Simulation summary

- Ca2SnO4 (Pbam): r²SCAN+D3(BJ)-ATM (remark: without LO-TO splitting) highest-frequency Γ mode without LO–TO splitting 628 1/cm
- Fe₃WSi₂ (P4/mmm, #123), uniaxial strain ∥ [100]: +0.75%: SevenNet-0 (machine-learned potential) (remark: without LO-TO splitting) highest-frequency Γ mode without LO–TO splitting 366 1/cm
- Zn₂BeS₂Se (I4̄m2, #119): PBEsol (remark: without LO-TO splitting) highest-frequency Γ mode without LO–TO splitting 544 1/cm
- MgBaO₂ (P3₁21, #152): PBEsol (remark: without LO-TO splitting) highest-frequency Γ mode without LO–TO splitting 625 1/cm